1. CaZrIr$_{2}$(110) surface in #123, 6.8 Å thin film: v2-sregTM workfunction 3.9 eV